First-principles data

When monoclinic Sr2Al2GeO7 (P2_1, no. 4) is calculated with r2SCAN, the shear modulus is 51.8 GPa, the Young's modulus is 132 GPa, the Poisson ratio is 0.28, the density is 4.10 g/cm³, the hydrostatic bulk modulus is 99.0 GPa and the universal anisotropy index is 0.19. We ran r2SCAN+rVV10 on monoclinic CaC (calcium monocarbide) (C2/m, no. 12) and found that its shear modulus is 13.5 GPa, its Young's modulus is 35.5 GPa, its Poisson ratio is 0.31, its density is 1.95 g/cm³, its hydrostatic bulk modulus is 31.7 GPa and its universal anisotropy index is 2.3. We ran r2SCAN on LiNb3Cl8 (Cmce) and found that its shear modulus is 13.4 GPa, its Young's modulus is 34.0 GPa, its Poisson ratio is 0.27, its density is 3.27 g/cm³, its hydrostatic bulk modulus is 24.1 GPa and its universal anisotropy index is 0.11. Experimentally, Cr5Si3 (I4/mcm) has a density of 5.9 g/cm³ (X-ray). When Cr5Si3 (I4/mcm) is calculated with r2SCAN, the shear modulus is 124 GPa, the Young's modulus is 287 GPa, the Poisson ratio is 0.16, the density is 5.86 g/cm³, the hydrostatic bulk modulus is 139 GPa and the universal anisotropy index is 0.04.